First-principles data

Q: What does LC-ωPBE-D3(BJ)/SMD//B3LYP-D4 give for Zr-N bond breaking by aqueous H$_3$PO$_4$ etchant on surface-oxidized Zr nitride (surface cluster model Zr(OH)$_3$-NH$_2$) (3 further explicit waters, etchant at 1 mol/L, a path on which the metal first binds the new group) (remark: this method missed its lab check; the metal has fewer neighbors than in many solids, so may react far more easily than its film; the metal may hold too few waters; ωB97M-V's barriers on metals are below measured ones)?
A: The overall free-energy barrier ΔG‡ (25 °C, largest climb from the reactants or any earlier minimum) is 47.9 kJ mol⁻¹ and the log10 of the reaction rate per bond in 1/s from the Eyring equation at 25 °C with 1 M etchant is 4.4.

Q: What does scalar-relativistic r2SCAN give for the isolated neutral Se–Tl diatomic system (lowest electronic state found, positive if the Tl end is positive)?
A: The μ(R = 1.4 Å) is 0.10 D, the μ(R = 1.5 Å) is 0.39 D, the μ(R = 1.6 Å) is 0.70 D, the μ(R = 1.8 Å) is 1.41 D, the μ(R = 2 Å) is 2.17 D and the μ(R = 2.2 Å) is 2.94 D.

Task: estimate the scalar-relativistic PBE0 result for the isolated neutral S–Ta diatomic system (lowest electronic state found, relative to the separate atoms) (remark: not checked against measurements).
Answer: two-body interaction energy at 0.25 Å separation 10786.7 eV, two-body interaction energy at 0.3 Å separation 6860.2 eV, two-body interaction energy at 0.35 Å separation 4584.2 eV, two-body interaction energy at 0.4 Å separation 3178.2 eV, two-body interaction energy at 0.45 Å separation 2246.8 eV and two-body interaction energy at 0.5 Å separation 1609.8 eV

Task: estimate the transition-state theory on optB88-vdW//r2SCAN+rVV10 result for the reaction O-[C6H11]* + HfCl4 → O-HfCl3* + [C6H11]Cl at a full inhibitor layer of 3-hexyne (bound by hexyne + H* → C6H11*; 2.5 per nm²) on amorphous HfO$_2$ with 6.7 OH/nm² (1.19 nm² cell, gas at 10 Pa) (remark: not checked against measurements; from a constrained structure, not a true saddle; one patch of a glass that a learned potential made; with estimated vibrations).
Answer: log10(k/s⁻¹) from the adsorbed state at 250 °C -5.4

Task: estimate the optB88-vdW//rev-vdW-DF2 result for the reaction CH3CH(CH3)CH3* → CH3CH(CH2)CH3* + H* on Al/Sc-terminated Al3Sc(111) (remark: the same calculation in rev-vdW-DF2 missed its lab check).
Answer: activation energy from the adsorbed reactant 1.37 eV and transition-state level on the energy profile, with the gas-phase reactant as zero 0.85 eV

Task: estimate the r2SCAN meta-GGA result for Mg_Ga at the As core of the perfect 60° dislocation in gallium arsenide (GaAs) (space group F-43m, cubic) (Burgers vector 1/2⟨110⟩, line along ⟨110⟩, glide plane (111), core structure: glide set, with a 5/7 ring and a single period, one defect per 16.0 Å of line) (remark: this method missed its lab check in Si; includes the potential of a charged line, which depends on the cell).
Answer: segregation energy to the dislocation for charge state -1, sign chosen so that positive means attraction 0.72 eV

Q: What does LAK on r2SCAN geometries give for an O atom (bonded to 1 In and 2 Ga; 3.36 Å from the defect) at an O vacancy (charge 0; the missing O was bonded to 2 In and 1 Ga; nearest metals In at 2.2 Å, In at 2.3 Å, Ga at 2.9 Å, In at 3.0 Å and Zn at 3.4 Å) in amorphous In-Ga-Zn-O (In:Ga:Zn = 2:3:1) (remark: such values missed their lab check; a learned potential made the glass; it may ionize in a larger cell; the sign means little, as η is near 1)?
A: The ¹⁷O NMR quadrupolar coupling parameter C_Q is -4.99 MHz.

Task: estimate the optB88-vdW//rev-vdW-DF2 result for Ti(CH$_3$)F$_3$ dissociation into TiF$_3$ and CH$_3$ on the Al-terminated (110) surface of γ-TiAl (remark: this method puts whole depositions too far uphill).
Answer: reaction energy for separately adsorbed reactants and products 0.65 eV

Task: estimate the PBE0-D3(BJ)/SMD//B3LYP-D4 result for the aqueous reaction H2O2 + H16O2Si10 (SMILES O[Si]1(O)[SiH]2[SiH2][SiH]3[SiH2][SiH]([SiH2]2)[SiH2][SiH]1[SiH2]3) → H2O + H16O3Si10 (SMILES O[Si]1(O)O[SiH]2[SiH2][SiH]3[SiH2][SiH]([SiH2]2)[SiH2][SiH]1[SiH2]3) (undissociated molecules at 1 mol/L in pure water, no explicit solvent) (remark: checked against only a few measurements).
Answer: free-energy change ΔG from reactants to products at 25 °C -491.2 kJ mol⁻¹

Q: What does RPBE//rev-vdW-DF2 give for PF$_2$* → PF* + F* on the Si-terminated (10-11) surface of hexagonal MoSi$_2$ (remark: the surface itself rearranges)?
A: The activation energy from the adsorbed reactant is 0.73 eV.

Q: What does r2SCAN meta-GGA give for a N antisite on the Si site (N$_{Si}$) in beta-silicon nitride (space group P6$_3$/m, hexagonal) (net spin 1 μB at charge -4 and 0 μB at charge -5) (remark: one charge is never the lowest (negative U); the same atoms are lower as another defect; an unsure charge correction; this method missed its lab check)?
A: The (4-/5-) defect level above the top of the valence band is 4.19 eV and the (4-/5-) defect level below the bottom of the conduction band is 0.80 eV.

Q: What does r2SCAN+rVV10 give for monoclinic (P21/c) Hf0.5Zr0.5O2 with La on 6.25% of the cation sites, Ga on 6.25% of the cation sites and compensating vacancies on 3.12% of the O sites (stress-free, one quasi-random Hf14Zr14La2Ga2O62 cell)?
A: The β angle is 97.8 deg and the cell volume divided by the number of cation sites is 34.88 Å³.